Calculated properties

r2SCAN+rVV10 run on TDMAH adsorbed on clean Nb(110), 0.81 intact molecules per nm² finished: distortion energy of the surface on adsorption = 0.53 eV, deformation energy of the adsorbate = 1.52 eV, interaction energy of the deformed adsorbate and surface = -5.21 eV, nonlocal correlation contribution to the adsorption energy (dispersion) = -1.20 eV